Simulation summary

According to DFT (r2SCAN), rhombohedral CrB2(11-20) [R-3m] has a work function of 3.24 eV. Experiment gives CrB2 (P6/mmm) a work function of 3.18 eV.

At the r2SCAN+rVV10 level, the (010) surface of Zr3InN [Cmcm] shows a work function of 4.02 eV.

According to DFT (r2SCAN), the (10-12) surface of Hf5Si3 [P63/mcm] has a work function of 3.97 eV.

According to DFT (r2SCAN), tetragonal Ga5CoHf(102) [P4/mmm] (NSP calculation) has a work function of 4.35 eV.

According to DFT (r2SCAN), full-Heusler Co2ScGe(111) has a work function of 3.89 eV.

According to DFT (r2SCAN), orthorhombic Al2Fe3Si4(112) [Cmcm] (NSP calculation) has a work function of 4.53 eV.

At the DFT (r2SCAN) level, tetragonal ZrHf2Sc2N5(112) [I4/mmm] shows a work function of 2.17 eV.

According to r2SCAN+rVV10, monoclinic MnCrSi2(10-1) [P21] has a work function of 5.14 eV.

At the DFT (r2SCAN) level, cubic AlZnPd2(111) [Fm-3m] shows a work function of 4.36 eV.

According to DFT (PBEsol), hexagonal MoLu3La3Sb2(10-10) [P-62m] has a work function of 2.80 eV.

According to r2SCAN+rVV10, tetragonal BiAu3Pt2Pd4(116) [I4/mmm] has a work function of 4.99 eV.

According to r2SCAN+rVV10, the (321) surface of CsCl-type LaTl [Pm-3m] has a work function of 3.12 eV.

At the DFT (PBEsol) level, monoclinic Hf5N4Te4(100) [P2/m] shows a work function of 4.62 eV.

At the DFT (r2SCAN) level, hexagonal OsRe3Sc2(21-30) [P63/mmc] shows a work function of 3.92 eV.

At the DFT (r2SCAN) level, cubic OsRuTi2(331) [Fm-3m] shows a work function of 4.18 eV.

At the DFT (r2SCAN) level, B2 BeCo(210) (NSP calculation) shows a work function of 4.63 eV.

According to DFT (r2SCAN), tetragonal AlZr3(100) [I4/mmm] has a work function of 3.76 eV.

According to DFT (r2SCAN), tetragonal Rh2SmGe2(001) [I4/mmm] (same facet, different termination) has a work function of 2.49 eV.

At the DFT (r2SCAN) level, tetragonal SnNbRu2(102) [I4/mmm] shows a work function of 4.05 eV.

At the DFT (r2SCAN) level, the (0001) surface of BaZr5P6 [P-3m1] shows a work function of 2.13 eV.

At the DFT (r2SCAN) level, tetragonal Ga11CuTi4(111) [I4/mmm] shows a work function of 4.41 eV.

According to DFT (r2SCAN), orthorhombic ZnTi2N(001) [Cmcm] has a work function of 3.85 eV.

According to DFT (r2SCAN), trigonal Al2HgS3(0001) [P-3m1] has a work function of 7.57 eV.

At the DFT (r2SCAN) level, the (118) surface of ScPt5Ge [I4/mmm] shows a work function of 5.04 eV.